DFT results

tetragonal Cu2LaSi2 [I4/mmm] by DFT (r2SCAN) (remark: not checked against measurements) => share of the projected density of states at the Fermi level (La s orbitals) 3 %, share of the projected density of states at the Fermi level (La d orbitals) 27 %, share of the projected density of states at the Fermi level (La f orbitals) 5 %, share of the projected density of states at the Fermi level (Cu s orbitals) 1 %, share of the projected density of states at the Fermi level (Cu p orbitals) 5 %, share of the projected density of states at the Fermi level (Cu d orbitals) 15 %